{"compound": "Sc3NiSi3", "space_group": "C2/m", "method": "r²SCAN", "atomic volume [Å³/atom]": 16.7}
{"compound": "cubic CuGa", "space_group": "Pm-3m", "method": "r2SCAN+rVV10", "atomic volume [Å³/atom]": 13.3}